We ran PBEsol on trigonal Co7CuTa3Ti in P3m1 and found that its near-Fermi-level density of states (DOS, window half-width ≈ 0.4 eV) is 1.335 states/eV per atom, its DOS spin polarization near E_F is -8.75 % and its highest spin magnetic moment among all atomic sites is 0.828 μB.
When the Va(Ga)^{0} defect (site 1 of 4) in tetragonal AlGa9Mg2 in P4/mmm (calculated in a cell of 24 atoms) is calculated with r2SCAN, the near-Fermi-level density of states (DOS, window half-width ≈ 0.4 eV) is 0.359 states/eV per atom.
We ran optB86b-vdW on the Si(Ge) defect in tetragonal Ge2NpRh2 in I4/mmm (25% Si doping) and found that its near-Fermi-level density of states (DOS, window half-width ≈ 0.4 eV) is 1.571 states/eV per atom, its DOS spin polarization near E_F is 67.56 %, its total spin magnetic moment of the cell is 8.252 μB and its highest spin magnetic moment among all atomic sites is 3.747 μB.
When Mo5Si3 in C2/c is calculated with r2SCAN+rVV10, the near-Fermi-level density of states (DOS, window half-width ≈ 0.4 eV) is 0.603 states/eV per atom.